GGA-PBEsol run on Hf1 O6 Ti1 W1 in P1 (remark: doubtful) finished: lattice parameter a = 5.291 Å
r2SCAN meta-GGA run on Ag2 La1 Si2 in Fmmm finished: lattice parameter a = 6.083 Å, b = 6.105 Å, c-axis lattice parameter = 10.65 Å, mass density = 6.899 g/cm3, average nearest-neighbor distance = 2.637 Å, mean separation ⟨d⟩ between silver and its 4 closest neighbors = 2.621 Å
GGA-PBEsol run on YScAlN3 in P3m1, -2% uniaxial strain along [0001] finished: lattice parameter a = 3.194 Å, c-axis lattice parameter = 7.550 Å, mass density = 5.052 g/cm3, average nearest-neighbor distance = 2.203 Å, shortest N–neighbor distance in the first coordination shell = 2.136 Å, distance from N to its farthest first-shell neighbor = 2.330 Å
r2SCAN meta-GGA run on Lu2PdAg in P4/mmm finished: lattice parameter a = 3.464 Å, c-axis lattice parameter = 7.008 Å, mass density = 11.14 g/cm3, average nearest-neighbor distance = 2.991 Å, shortest Pd–neighbor distance in the first coordination shell = 2.970 Å, distance from Pd to its farthest first-shell neighbor = 2.970 Å
r2SCAN meta-GGA run on Pb1 Si5 Sn2 in P-42m, -0.75% uniaxial strain along [001] finished: lattice parameter a = 5.930 Å, c-axis lattice parameter = 5.846 Å, mass density = 4.725 g/cm3, average nearest-neighbor distance = 2.484 Å, shortest Sn–neighbor distance in the first coordination shell = 2.593 Å, distance from Sn to its farthest first-shell neighbor = 2.593 Å
r2SCAN meta-GGA run on Ca1 Hf2 O6 Pb1 in Imm2, +3% biaxial strain in the (100) plane finished: lattice parameter a = 5.661 Å, b = 8.297 Å, c-axis lattice parameter = 5.921 Å, mass density = 8.362 g/cm3, average nearest-neighbor distance = 2.188 Å, shortest Pb–neighbor distance in the first coordination shell = 2.623 Å
HSE06 hybrid DFT run on In2 O6 Sn1 Sr1 in R3 finished: lattice parameter a = 5.604 Å, c-axis lattice parameter = 14.90 Å, mass density = 6.536 g/cm3, average nearest-neighbor distance = 2.125 Å, mean separation ⟨d⟩ between indium and its 6 closest neighbors = 2.198 Å
r2SCAN meta-GGA run on Mg2CdHgS2Se2 in Pmm2 finished: lattice parameter a = 4.192 Å, b = 8.416 Å, c-axis lattice parameter = 5.861 Å, mass density = 4.688 g/cm3, average nearest-neighbor distance = 2.517 Å, shortest Mg–neighbor distance in the first coordination shell = 2.466 Å
r2SCAN meta-GGA run on Ba2 F1 N1 in R-3m, at 8 GPa finished: lattice parameter a = 3.870 Å, c-axis lattice parameter = 18.89 Å, mass density = 6.255 g/cm3, average nearest-neighbor distance = 2.707 Å, shortest F–neighbor distance in the first coordination shell = 2.790 Å, distance from F to its farthest first-shell neighbor = 2.790 Å
GGA-PBEsol run on Ge1 O8 Si1 Sn2 in Imm2 finished: lattice parameter a = 6.437 Å, b = 6.470 Å, c-axis lattice parameter = 5.999 Å, mass density = 6.196 g/cm3, average nearest-neighbor distance = 1.861 Å
r2SCAN meta-GGA run on MgCd3SeTe3 in R3m finished: lattice parameter a = 4.536 Å, c-axis lattice parameter = 44.49 Å, mass density = 5.174 g/cm3, average nearest-neighbor distance = 2.759 Å
r²SCAN+rVV10 run on As2 Ge1 Te4 in R-3m, +1.2% biaxial strain in the (0001) plane finished: lattice parameter a = 4.135 Å, c-axis lattice parameter = 39.71 Å, mass density = 6.209 g/cm3, average nearest-neighbor distance = 2.887 Å, shortest As–neighbor distance in the first coordination shell = 2.842 Å, distance from As to its farthest first-shell neighbor = 3.011 Å [experiment: unstrained As2 Ge1 Te4 (trigonal, R-3m): a = 4.083, c = 40.38 Å, density = 6.26 g/cm³ (X-ray density)]
GGA-PBEsol run on Mn4Fe in I4/m, at 6 GPa finished: lattice parameter a = 6.132 Å, c-axis lattice parameter = 2.757 Å, mass density = 8.828 g/cm3, average nearest-neighbor distance = 2.370 Å, ⟨d⟩ from the Mn site to its 12 NNs = 2.500 Å
r2SCAN meta-GGA run on rutile SnO2, +2.4% biaxial strain in the (110) plane finished: lattice parameter a = 4.797 Å, c-axis lattice parameter = 3.277 Å, mass density = 6.641 g/cm3, average nearest-neighbor distance = 2.077 Å, shortest Sn–neighbor distance in the first coordination shell = 2.051 Å, distance from Sn to its farthest first-shell neighbor = 2.114 Å [experiment: unstrained SnO2 (P42/mnm): density = 6.95 g/cm³ (298 K); unstrained SnO2 (tetragonal, P42/mnm): a = 4.737, c = 3.185 Å]
r2SCAN meta-GGA run on GaAl2P3 in I-4m2, +2.4% uniaxial strain along [001] finished: lattice parameter a = 3.839 Å, c-axis lattice parameter = 16.77 Å, mass density = 2.911 g/cm3, average nearest-neighbor distance = 2.373 Å, shortest Al–neighbor distance in the first coordination shell = 2.373 Å, distance from Al to its farthest first-shell neighbor = 2.376 Å
r2SCAN meta-GGA run on H1 S1 Y1 in P-6m2 finished: lattice parameter a = 3.745 Å, c-axis lattice parameter = 3.749 Å, mass density = 4.449 g/cm3, average nearest-neighbor distance = 2.395 Å